Calculated properties

trigonal NbSSe [P-3m1] by vdW-DF-cx → DOS near EF (about ±0.2 eV) 0.907 states/eV per atom
monoclinic In3Li5O4 [Pm], P = 4 GPa by PBE → average volume per atom 14 Å³/atom
trigonal In4PAs3 [P3m1] by GFN1-xTB (tight binding) → lowest zone-centre optic mode frequency (negative when imaginary) 18.03 cm-1
orthorhombic FePt3Ni2 [Pmmm], biaxial ε∥ = +0.5%, (001) plane by PBE → unit-cell parameter a 2.731 Å, b-axis length 3.696 Å, lattice parameter c 16.28 Å, mass per unit volume 15.33 g cm⁻³, average nearest-neighbor distance 2.656 Å, shortest center-to-vertex distance in the Ni coordination polyhedron 2.652 Å